Crystal; System; Functional; Remark; Segregation energy from an interstitial site in bulk W (negative if bound) [eV]
B at the Σ5 (310)[001] symmetric tilt grain boundary in bcc W; most stable interstitial site, one solute atom per 0.79 nm²; DFT (r2SCAN); this method missed its lab check; -4.27